Calculated properties

At the r²SCAN+D4 level, wurtzite aluminum antimonide (P6_3mc) (+0.5% biaxial strain parallel to (11-20)) shows a computed energy band gap of 1.37 eV. Measurements on unstrained AlSb (phase not stated) find a band gap of 1.6 eV (indirect, approximate absorption edge, optical absorption). At the SCAN level, orthorhombic ordered Sn0.25Si0.75O2 (Cmmm) (uniaxially strained by +2.4% along [100]) shows a strain energy of 7.113 meV atom⁻¹ and a uniaxial stress (+ tensile, − compressive) of 11.05 GPa. At the PBEsol level, orthorhombic SnCs2GeBr3Cl3 (Pmmm) (-1.5% biaxial strain parallel to (001)) shows a cell volume per atom of 32.2 Å³ per atom. According to PET-MAD-S 1.6 (machine-learned potential), NiAs-type ScTe (P63/mmc) has a cell volume per atom of 25.8 Å³ per atom.